First-principles data

* MnPbO$_{3}$ (R$\bar{3}$c, rhombohedral), at p = 2.5 GPa: RPBE net magnetic moment 0.60 μB per atom